Simulation summary

1. beta-Si3N4 [P63/m], Ta on Si's site, net spin 1 μB at charge 0 and 0 μB at charge -1: HSE06 + one-dimensional multiphonon theory (remark: the spin is unsure; a lower electronic state was found; depends on where the coupling is taken; such values missed their lab check badly, and real capture can be far faster) electron-capture cross section of the 0 charge state at 300 K, direct multiphonon process 1e-14 cm², electron-capture cross section of the 0 charge state at 150 K, direct multiphonon process 1.1e-14 cm², electron-capture cross section of the 0 charge state at 450 K, direct multiphonon process 1.1e-14 cm², electron trapping coefficient at 300 K via direct multiphonon emission, trap charge state 0 prior to capture 1.4e-07 cm³/s, thermal activation energy of σ_n near 300 K, electron capture at q = 0 0.00 eV
2. non-crystalline HfO2 with 6.7 surface OH groups per square nanometer, reaction O-H* + HfI4 → O-HfI3* + HI at a full inhibitor layer of bis(dimethylamino)dimethylsilane (bound by SiMe2(NMe2)2 + H* → SiC4H12N* + C2H7N; 1.7 per nm²), 1.19 nm² cell, gas at 10 Pa: transition-state theory on optB88-vdW//r²SCAN+rVV10 (remark: not checked against measurements; an unconfirmed saddle; one patch of a glass that a learned potential made; other bonds change too; with estimated vibrations) log10(k_−1/s⁻¹) for the reverse step at 250 °C -4.8, log10 γ (γ = reaction probability per collision) at 250 °C 0.0
3. isolated neutral Rb–Pt atom pair, lowest electronic state found, relative to the separate atoms: scalar-relativistic ωB97M-V (remark: not checked against measurements) interaction energy at a separation of 0.8 Å 626.0 eV, interaction energy at a separation of 0.9 Å 382.4 eV, interaction energy at a separation of 1 Å 235.7 eV
4. gaseous Mn(MeCp)(CO)2, name: dicarbonyl(methylcyclopentadienyl)manganese: ωB97M-V//ωB97X-D3(BJ) Mn 3d AO contribution to the excess-electron MO (optimized anion) 38 %, C 2p AO contribution to the excess-electron MO (optimized anion) 38 %, O 2p AO contribution to the excess-electron MO (optimized anion) 21 %, RMS orbital radius of the additional electron in the relaxed negative ion 1.8 angstrom
5. surface of amorphous InGaZnO4, initially clean, on which O atoms at an areal density of 6.0 nm⁻² have each been replaced with 2 Cl, 1.16 nm² cell: r²SCAN+rVV10 (remark: a rebuilt layer, which a real surface needn't reach; one patch of a glass that a learned potential made) surface-modification-induced change in vacuum level relative to the electrostatic potential at the slab center 1.00 eV
6. gas-phase SiFI fragmenting into SiF and atomic iodine: B2GP-PLYP-D3(BJ)//ωB97X-D3(BJ) (remark: not checked against measurements) bond dissociation energy (BDE) at 0 K 3.06 eV
7. Hf2Si2O5N2 (amorphous), reaction Si-N + NH3 → Si-NH2 + H-N of one molecule with one Si-N bond, at one 1.72 Å bond picked as typical, with the attacked Si bonded to 2 O and 2 N, and the leaving N to 3 Si at angles of 109° and 128° to the bond: PBE0-D3(BJ) on r²SCAN+rVV10 geometries (remark: barely checked against measurements; a learned potential made the glass; other bonds change too; probably about 0.2 eV too low, to judge by coupled cluster on molecules; the search is unsure in glasses with a metal; the attacked bond doesn't fully break) energy of the transition state with respect to the separated reactants (free molecule and glass) 2.08 eV, energy barrier relative to the most stable pre-reaction complex at the bond 1.87 eV
8. amorphous indium gallium zinc oxide with an atomic ratio of In:Ga:Zn = 4:2:3, In atom (bonded to 6 O; 2.77 Å from the defect) (the lower in coupling of 2 such) at interstitial H (charge -1; as a hydroxyl; nearest metals Zn at 2.4 Å, Zn at 2.6 Å, Ga at 2.7 Å, In at 2.8 Å and In at 2.8 Å): DFT-r2SCAN (remark: such values missed their lab check, which had only other elements; a learned potential made the glass; metals trap two of the electrons, and in HSE06 such forms are almost never as stable as charge +1) ¹¹⁵In quadrupolar coupling constant C_Q -174 MHz, electric field gradient asymmetry parameter 0.21
9. gas-phase reaction Ru(CO)4(OH2) → Ru(CO)3(OH2) + CO: r²SCAN-D4//PBE0-D3(BJ) (remark: this method missed its lab check) bond dissociation energy at 298 K (as an enthalpy) 120.1 kJ/mol
10. Li2Pd3B [P4_332], r2SCAN structure: HSE06 + Boltzmann transport with a constant mean free path (remark: the same calculation in r2SCAN missed its lab check) apparent carrier density 1/(e·abs(⟨R_H⟩)) at 295 K 0.882 ×10²² cm⁻³, μ_H/λ at 295 K (mean free path λ in nm) 2.97 cm2/V·s
11. bare Mo(110), C atom (in C4H10AlO; bonded to 3 H and C; 2.8 Å above the adsorbate-free surface's top heavy atom) of reacted AlMe2(OiPr) (split into C4H10AlO (on Mo) and CH3 (on Mo)), coverage 0.89 per nm²: PBEsol ΔSCF on r²SCAN+rVV10 geometries (remark: not checked against measurements; other products may be lower) core-level C 1s binding-energy shift (relative to C bonded to 3 H and C in gaseous AlMe2(OiPr), after adding the adsorbate-free surface's work function) -0.85 eV
12. non-crystalline SiO2 carrying 4.1 OH per nm² of surface, C atom (in a molecule with no bond to the surface; bonded to H, O and C) of intact adsorbed MeCHO, coverage 0.69 per nm²: r²SCAN on r²SCAN+rVV10 geometries (remark: one small patch, and a learned potential made the glass; the surface is metastable, as it has a lower form; at best metastable, as a reacted form is lower; less sure, as electrons probably drifted into a level that the hole pulls down) q_Bader(C) with the core hole (hole charge included) -0.03 e, number of electrons gained by the adsorbate on core-hole formation from Bader analysis, which overestimates the charge transfer 0.15
13. gas-phase reaction AlH2(N(CH3)2) → AlH2 + N(CH3)2: a collision-limit estimate on ωB97M(2)//PBE0-D3(BJ) with Lindemann falloff (remark: not checked against measurements) upper-limit log10 k (k in s⁻¹) at 300 °C with 100 Pa of N2 as bath gas -17.8
14. IrF6* → IrF5* + F* on Ir(111) already carrying 11.6 × 10¹⁴ Al adatoms/cm², 1.03 nm² cell: harmonic transition-state theory on RPBE//rev-vdW-DF2 (remark: the surface itself rearranges; the search may have missed a lower arrangement of the layer; no saddle was found on the path; may be too fast, as any rise to the separated fragments isn't counted; further bonds break past the saddle) reactive sticking coefficient at 300 °C (log10) 0.0
15. SiH3(NMe2) adsorbed on bare rutile TiO2(110), coverage 0.87 per nm², reacted: its Si on 2 O, rearranged, and in the adsorbate 1 Si-H bond opened and 1 N-H bond formed: r²SCAN+rVV10 (remark: not checked against measurements; electrons probably enter the slab's conduction band, so it's sensitive to the cell and method; depends on the slab's thickness; other products may be lower) reactive chemisorption energy, gas-phase reference (negative = exothermic) -2.16 eV
16. amorphous Al2O3 with 7.2 F per nm², reaction Al* + 3 F* + 2 Sn(acac)2(g) → Al vacancy + AlF(acac)2(g) + 2 SnF(acac)(g) at a top Al atom (originally bonded to 2 O and 2 F), 1.11 nm² cell: rev-vdW-DF2//r²SCAN+rVV10 (remark: r2SCAN+rVV10 missed its lab check on which materials etch; one patch of a glass that a learned potential made; the surface is metastable, as it has a lower form) overall reaction energy, normalized per atom removed 1.37 eV